Simulation summary

| Formula | Space group | System | Theory | Electronic DOS in a window of about ±0.2 eV centered on the Fermi energy [states/eV per atom] | Degree of spin polarisation around EF [%] | Maximum site-projected spin moment [Bohr magnetons] |
|---|---|---|---|---|---|---|
| IrCo2Ga3 | P4/mmm, tetragonal | at 6 GPa | PBE | 0.385 | 27.62 | 0.321 |